Simulation summary

Task: estimate the r2SCAN+rVV10 result for lanthanum-doped TiO₂ anatase with interstitial hydrogen (1 La in place of Ti and 1 H_int in 16 formula units) (most stable of the arrangements considered, mechanically free, symmetry Pm) (remark: not checked against measurements).
Answer: average length of the bonds to titanium 1.939 angstrom, shortest bond distance involving titanium 1.715 angstrom, effective number of neighbours coordinating titanium 5.7, maximum displacement of titanium atoms from their ideal sites 0.30 angstrom, average length of the bonds to lanthanum 2.337 angstrom and shortest bond distance involving lanthanum 2.301 angstrom